First-principles data

crystal, space group, system, method, energy relative to the unstrained cell [meV/atom], "mean in-plane stress, positive in tension [GPa]"
ordered Ga₀.₂₅Al₀.₇₅P₀.₂₅As₀.₇₅, Cm, -1% (010) biaxial strain, DFT (PBEsol), 2.161, -1.572